{"formula": "CsLiTe", "sg": "Pnma", "xc": "GGA-PBEsol", "remark": "without LO-TO splitting", "highest zone-center phonon frequency [cm-1]": 373}
{"formula": "MgZrN2", "sg": "R-3m", "case": "-1% biaxial strain in the (0001) plane", "xc": "r2SCAN meta-GGA", "lattice constant a [Å]": 3.180, "lattice constant c [Å]": 15.42, "density [g/cm³]": 5.293, "mean distance to the nearest neighbour [Å]": 2.227, "shortest distance from Zr to its first shell of neighbours [Å]": 2.212, "longest distance from Zr to its first shell of neighbours [Å]": 2.212}
{"formula": "SiC3", "sg": "P31m", "xc": "r2SCAN meta-GGA", "density [g/cm³]": 3.320, "mean distance to the nearest neighbour [Å]": 1.654, "lattice constant a [Å]": 4.866, "lattice constant c [Å]": 4.693, "mean distance from Si to its 4 nearest neighbours [Å]": 1.873, "mean distance from C to its 4 nearest neighbours [Å]": 1.695}
{"formula": "FeIr2Mg3", "sg": "P4/mmm", "xc": "GGA-PBEsol", "remark": "not the ground state", "volume [Å³/atom]": 14.8}
{"formula": "InGaAl4N3P3", "sg": "Cm", "case": "[100] axis strained uniaxially by +3%", "xc": "SevenNet-l3i5 (machine-learned potential)", "energy relative to the unstrained cell [meV/atom]": 4.315, "uniaxial stress, positive in tension [GPa]": 2.929}
{"formula": "NaBiOTe", "sg": "P4/nmm", "xc": "GGA-PBEsol", "remark": "without LO-TO splitting", "highest zone-center phonon frequency [cm-1]": 384}
{"formula": "BaPbHf2O6", "sg": "Cm", "xc": "GGA-PBEsol", "mean electron effective mass [m_e]": 0.54}
{"formula": "KNa2BN2", "sg": "I4/mmm", "xc": "GGA-PBEsol", "calculated smallest direct gap [eV]": 2.279}